Computed values

When gaseous AuMe (name: methylgold) is calculated with ωB97X-D3(BJ), the d(Au–C) is 2.017 angstrom.
We ran ωB97X-D3(BJ) on gaseous AuMe(PF3)⁺ (doublet, cation of: methyl(trifluorophosphine)gold) and found that its d(Au–C) is 2.219 angstrom, its d(Au–P) is 2.269 angstrom and its ∠C–Au–P is 180 deg.